Computed values

[r2SCAN meta-GGA] Y2Sc3S4 (P-3m1): mean Bader charge (Y) = 1.72 e, mean Bader charge (Sc) = 1.11 e, mean Bader charge (S) = -1.69 e
[r2SCAN+rVV10] Na3AmBr6 (R3): mean Bader charge (Na) = 0.88 e, mean Bader charge (Am) = 1.90 e, mean Bader charge (Br) = -0.75 e
[r2SCAN+rVV10] monoclinic ordered Hg0.5Cd0.5Te (Cm): mean Bader charge (Hg) = 0.18 e, mean Bader charge (Cd) = 0.60 e, mean Bader charge (Te) = -0.39 e
[r2SCAN+rVV10] monoclinic C6H16Cu2F4N2O6P2 (P21/c): mean Bader charge (N) = -1.18 e, mean Bader charge (H) = 0.21 e, mean Bader charge (Cu) = 1.32 e, mean Bader charge (C) = 0.12 e, mean Bader charge (P) = 3.88 e, mean Bader charge (O) = -1.49 e
[r2SCAN+rVV10] monoclinic Cd1 Cu1 K1 S2 (P2/c): mean Bader charge (K) = 0.83 e, mean Bader charge (Cu) = 0.31 e, mean Bader charge (Cd) = 0.86 e, mean Bader charge (S) = -1.00 e
[r2SCAN+rVV10] triclinic C15H17IO3 (P-1): mean Bader charge (C) = 0.14 e, mean Bader charge (H) = 0.04 e, mean Bader charge (O) = -1.22 e, mean Bader charge (I) = 0.77 e
[r2SCAN meta-GGA] monoclinic Co2 Ni3 Te8 (C2/m): mean Bader charge (Ni) = 0.13 e, mean Bader charge (Co) = 0.18 e, mean Bader charge (Te) = -0.09 e
[r2SCAN meta-GGA] orthorhombic Ce2 N4 U1 (Pbam): mean Bader charge (Ce) = 1.90 e, mean Bader charge (U) = 2.46 e, mean Bader charge (N) = -1.57 e